First-principles data

Crystal  Symmetry  Case  Theory  Remark  Energy relative to the unstrained cell [meV/atom]  Mean in-plane stress, positive in tension [GPa]
In₂GaAlO₆  R3  +3% biaxial strain in the (0001) plane  SevenNet-0 (machine-learned potential)  -  20.86  9.659
AgIn₂Sn₂  I4mm  -0.75% biaxial strain in the (001) plane  SevenNet-0 (machine-learned potential)  -  0.156  -0.132
CaZnO₂  P4̄m2  +1.5% biaxial strain in the (001) plane  rigid-ion Morse (force field)  doubtful: it relaxed to a cell whose proportions differ from the given one's by over 8%  5.299  4.563
La2YLuO6  P21/c  +3% biaxial strain in the (001) plane, other dimensions held  MACE-MPA-0 (machine-learned potential)  -  26.24  8.576